First-principles data

Crystal, Symmetry, experiment, Theory, Remark, Result
hexagonal IrSi3, "P6_3mc, no. 186", -, DFT-HSE06, -, E_form 0.07 eV per atom
cubic perovskite KMnF3, Pm-3m, -, HSE06+D3, -, calculated bandgap energy 5.09 eV
B3 AlAs, -, "C44 57 GPa (zincblende, 298 K)", HSE06+D3, -, elastic modulus C33 122 GPa; elastic modulus C44 59.1 GPa; elastic modulus C66 59.1 GPa
Ba3MgTa2O9, P-3m1, -, PBE0, "of the electrons alone, at long wavelengths", refraction index 2.01; optical birefringence 0.0210